AlGa4Cu (I4/mcm), neutral Cu vacancy, 24-atom host supercell
functional: r2SCAN
near-Fermi-level density of states (DOS, window half-width ≈ 0.4 eV): 0.304 states/eV per atom